First-principles data

Within DFT-LDA, monoclinic RbTaSI4 in #5 is found to have a volume of 34.0 Å³/atom.